r²SCAN+rVV10 with HSE06 band edges run on tin selenide/tungsten disulfide bilayer (remark: this method failed a lab check: barrier for holes) finished: hole barrier from the lower sheet into the upper = -1.08 eV
r²SCAN+rVV10 run on Pmmn RuB2(100) on P-3m1 SrZn2As2(0001), fit 2 (remark: this method failed a lab check: work of separation) finished: work of separation = 1.70 J/m²
r²SCAN+rVV10 run on yttrium monoselenide (100) [Fm-3m]/lanthanum monosulfide (100) [Fm-3m] interface finished: work of separation = 1.58 J/m², shortest distance across = 2.75 Å, contact potential = 0.515 eV
r2SCAN run on strontium gallate [P21/c, monoclinic] finished: density = 4.81 g/cm³, energy above competing phases = -17 meV/atom, cohesive energy = 5.15 eV/atom
r²SCAN+rVV10 with HSE06 band edges run on AlGaN2(010) [Pmc21] [wurtzite (10-10)]/zinc chloride (110) [Pna21] finished: valence offset (film less substrate) = 1.53 eV, conduction offset (film less substrate) = 0.349 eV
r²SCAN+rVV10 run on Pd2B(110) [Pnnm]/zirconium monogermanide (001) [Pnma] interface finished: work of separation = 2.89 J/m², shortest distance across = 2.29 Å, contact potential = 0.576 eV
r²SCAN+rVV10 with HSE06 band edges run on film of hafnium nitride (100) [Fm-3m] on calcium sulfate (010) [Cmcm] (remark: this method failed a lab check: a barrier's change between two metals on one substrate) finished: electron barrier = 1.47 eV, hole barrier = 6.75 eV
r²SCAN with HSE06 band edges run on Ba on ZnTe(001) (remark: this method failed a lab check: a barrier's change between two contacts on one III–V crystal; this method failed a lab check: a barrier's change between two nitrides or other such compounds on Si or Ge) finished: electron barrier = 0.406 eV, hole barrier = 1.55 eV